| crystal | case | theory | remark | mean adsorption energy per N atom (N taken from gaseous NH3 minus 3/2 H2, negative if exothermic) [eV] |
|---|---|---|---|---|
| a layer of atomic N on the Al/Rh-terminated RhAl(110) surface | 5.3 N atoms/nm² | RPBE on rescaled rev-vdW-DF2 geometries | the same calculation in rev-vdW-DF2 missed its lab check on pure metals; metastable, as a structure with two adatoms bonded lies lower | 1.48 |